{"compound": "ZrF4(100) in the β phase", "system": "reaction Zr(dmae)2* + F* + Hdmae(g) → Zr(dmae)3* + HF(g) (dmae = 2-dimethylaminoethoxide) at a top Zr atom (originally bonded to 6 F), 1.54 nm² slab cell", "method": "rev-vdW-DF2//r²SCAN+rVV10", "remark": "not checked against measurements; a state may be metastable", "reaction energy of the ligand's uptake [eV]": 0.44}
{"compound": "LiF (100) surface", "system": "reaction Li* + F* + H2O(g) → Li(OH)* + HF(g) at a top Li atom (originally bonded to 5 F), 1.18 nm² slab cell", "method": "rev-vdW-DF2//r²SCAN+rVV10", "remark": "not checked against measurements", "reaction energy of the ligand's uptake [eV]": 0.99}
{"compound": "GaF3(01-12) surface with one added formula unit of GaF3", "system": "reaction Ga(NH3)* + NH3(g) → Ga(NH3)2* at the added Ga atom (originally bonded to 6 F), 2.01 nm² slab cell", "method": "r²SCAN+rVV10", "remark": "not checked against measurements; a state may be metastable", "reaction energy of the ligand's uptake [eV]": -1.76}
{"compound": "LaF3(0001)", "system": "reaction La(OH)* + F* + H2O(g) → La(OH)2* + HF(g) at a top La atom (originally bonded to 9 F), 1.33 nm² cell", "method": "HSE06-D3(BJ)//r²SCAN+rVV10", "remark": "not checked against measurements", "reaction energy of the ligand's uptake [eV]": 0.56}
{"compound": "fluorinated α-Al2O3(0001), with 15.3 F per nm²", "system": "reaction Al(OiPr)* + F* + iPrOH(g) → Al(OiPr)2* + HF(g) at a top Al atom (originally bonded to 3 O and 3 F), 1.37 nm² cell", "method": "RPBE//r²SCAN+rVV10", "remark": "not checked against measurements; a state may be metastable", "reaction energy of the ligand's uptake [eV]": 1.82}
{"compound": "CoF2 (110) surface", "system": "reaction Co* + F* + CH4(g) → Co(CH3)* + HF(g) at a top Co atom (originally bonded to 5 F), 1.25 nm² slab cell", "method": "rev-vdW-DF2//r²SCAN+rVV10", "remark": "not checked against measurements; its electronic state is in doubt", "reaction energy of the ligand's uptake [eV]": 1.95}
{"compound": "adatom on Ni(111)", "system": "reaction NiCl2* + pyridine(g) → NiCl2(py)* (py = pyridine) at the added Ni atom (originally bonded to 3 Ni), 1.30 nm² slab cell", "method": "rev-vdW-DF2//r²SCAN+rVV10", "remark": "not checked against measurements; a state may be metastable", "reaction energy of the ligand's uptake [eV]": -1.68}
{"compound": "m-ZrO2(-111) fluorinated to 18.0 F per nm²", "system": "reaction Zr(acac)2* + F* + Hacac(g) → Zr(acac)3* + HF(g) at a top Zr atom (originally bonded to 6 F; already out on the surface, 6.4 Å from its lattice site), with surface reconstruction, 1.33 nm² surface cell", "method": "HSE06-D3(BJ)//r²SCAN+rVV10", "remark": "not checked against measurements; crowded by its periodic images; the surface has many rebuilt forms, and lower ones may exist; the surface is metastable, as it has a lower form", "reaction energy of the ligand's uptake [eV]": -0.08}
{"compound": "MnCl2 (10-14) surface", "system": "reaction Mn* + SMe2(g) → Mn(SMe2)* at a top Mn atom (originally bonded to 5 Cl), 1.58 nm² slab cell", "method": "r²SCAN+rVV10", "remark": "not checked against measurements", "reaction energy of the ligand's uptake [eV]": -0.98}
{"compound": "GaN(0001), with three F for every four top Ga atoms", "system": "reaction Ga(OCH3)2* + F* + Si(CH3)3(OCH3)(g) → Ga(OCH3)3* + SiF(CH3)3(g) at a top Ga atom (originally bonded to 3 N and 3 F), 1.40 nm² cell", "method": "ωB97M-V//r²SCAN+rVV10", "remark": "not checked against measurements; a state may be metastable; the polar slab has an unscreened field", "reaction energy of the ligand's uptake [eV]": -0.55}
{"compound": "ScF3(100) surface at a six-coordinate site", "system": "reaction Sc(Me2amd)* + F* + H(Me2amd)(g) → Sc(Me2amd)2* + HF(g) (Me2amd = N,N'-dimethylacetamidinate) at a top Sc atom (originally bonded to 6 F), 1.62 nm² slab cell", "method": "RPBE//r²SCAN+rVV10", "remark": "not checked against measurements; a state may be metastable", "reaction energy of the ligand's uptake [eV]": 2.39}
{"compound": "SnF4 (001) surface", "system": "reaction Sn(NH2)2* + F* + NH3(g) → Sn(NH2)3* + HF(g) at a top Sn atom (originally bonded to 6 F), 1.65 nm² slab cell", "method": "r²SCAN+rVV10", "remark": "not checked against measurements", "reaction energy of the ligand's uptake [eV]": 0.15}
{"compound": "clean (010)-oriented β-Ga2O3 slab", "system": "reaction GaCl3(CO)* + CO(g) → GaCl3(CO)2* at a top Ga atom (originally bonded to 3 O), 1.37 nm² slab cell", "method": "r²SCAN+rVV10", "remark": "not checked against measurements; a state may be metastable; the surface is metastable, as it has a lower form", "reaction energy of the ligand's uptake [eV]": 0.09}
{"compound": "amorphous ZrF4 (a-ZrF4)", "system": "reaction Zr(NMe2)3* + F* + Ga(NMe2)3(g) → Zr(NMe2)4* + GaF(NMe2)2(g) at a top Zr atom (originally bonded to 6 F), 1.39 nm² slab cell", "method": "r²SCAN+rVV10", "remark": "not checked against measurements; a state may be metastable; one site of one small amorphous model", "reaction energy of the ligand's uptake [eV]": 1.55}
{"compound": "amorphous SiO2 presenting 1.4 free OH per nm²", "system": "reaction Si(OiPr)* + iPrOH(g) → Si(OiPr)2* + H* (on O) at a top Si atom (originally bonded to 4 O), 1.45 nm² slab cell", "method": "ωB97M-V//r²SCAN+rVV10", "remark": "not checked against measurements; a state may be metastable; another Si also takes a fifth neighbour, which the equation doesn't show; one patch of a glass that a learned potential made; the site is in a strained three-membered ring; the surface is metastable, as it has a lower form", "reaction energy of the ligand's uptake [eV]": -0.88}
{"compound": "six-coordinate site of α-AlF3(01-12)", "system": "reaction Al* + F* + SiCl4(g) → AlCl* + SiFCl3(g) at a top Al atom (originally bonded to 6 F), 1.92 nm² slab cell", "method": "HSE06-D3(BJ)//r²SCAN+rVV10", "remark": "not checked against measurements", "reaction energy of the ligand's uptake [eV]": -0.18}
{"compound": "CuI (110) surface", "system": "reaction Cu* + I* + CH4(g) → Cu(CH3)* + HI(g) at a top Cu atom (originally bonded to 3 I), 1.52 nm² slab cell", "method": "r²SCAN+rVV10", "remark": "not checked against measurements; includes a rearrangement of the surface", "reaction energy of the ligand's uptake [eV]": 2.60}